First-principles data

Zr3NiRuRhIn3 in P-6, No. 174 by r²SCAN => modulus of rigidity (G) 42 GPa, modulus of elasticity in tension 114 GPa
Gd2O3 in C2/m by HSE06 => calculated VBM–CBM gap 5.31 eV; vs measured: Gd2O3 (bixbyite, Ia-3): band gap = 5.3 eV
CaEuCdSb2 in Cmc21, No. 36 by r²SCAN+rVV10 (remark: the magnetic order is undecided) => highest magnetic moment on any atom 6.87 Bohr magnetons, magnetization 0.53 T, energy gain of the FM state over the most stable alternative spin configuration 1 meV per magnetic atom
WRe4Al4 in I4/mmm, No. 139 by r²SCAN => E_f -0.33 eV per atom
SrZrN2 in R-3m, No. 166, temperature: 300, bands: hse06, doping: 19 by Boltzmann transport at a constant relaxation time (r²SCAN's bands fitted to HSE06's, with spin-orbit coupling) => Seebeck coefficient at 300 K and a hole concentration of 10¹⁹ cm⁻³ in the constant relaxation time approximation 270 μV/K, hole conductivity effective mass at 300 K and a carrier concentration of 10¹⁹ cm⁻³ 0.57 m0, Fermi surface complexity factor at a hole concentration of 10¹⁹ cm⁻³ and 300 K 1.7, (S²σ)_max for hole doping (CRTA, τ = 10 fs, T = 300 K) 6.5 μW/(cm K²), p-type PF_max (best axis, 300 K, τ = 10 fs) 8.1 μW/(cm K²), best-to-worst-axis S²σ ratio at 300 K, at the hole concentration that maximizes the best-axis S²σ 2.6
Ca4PbTe5 in R-3m, No. 166, (0001) face by r²SCAN+rVV10 => γ_surf 0.52 J m⁻²
BiZnAlS4 in P4/nnc, No. 126, wavelength: 355, thickness: 2000, diameter: 80, bias: 5, gap: HSE06, bands: semilocal by HSE06, with r²SCAN's spin-orbit correction => calculated band gap energy Eg of the photodiode material 1.57 eV
LuNiSi in Pnma, No. 62 by r²SCAN => modulus of rigidity (G) 77 GPa, modulus of elasticity in tension 192 GPa